Task: estimate the PBEsol result for SrCaS2O8 [R-3].
Answer: elastic Debye temperature 394.0 K

Task: estimate the vdW-DF2 result for Hf2TaNbS8 (hafnium tantalum niobium sulfide) [P3m1].
Answer: theoretical band gap 0.0 eV

Q: What does r2SCAN give for orthorhombic WP2 (under +4.5% shear between [001] and [100])?
A: The mean distance to the nearest neighbour is 2.252 Å, the shortest distance from P to its first shell of neighbours is 2.152 Å and the longest distance from P to its first shell of neighbours is 2.152 Å.

Task: estimate the rev-vdW-DF2+SOC result for MnFe3S4 [P-42m] (on the lattice of MnFe3Se4).
Answer: net moment 0.1 μB per atom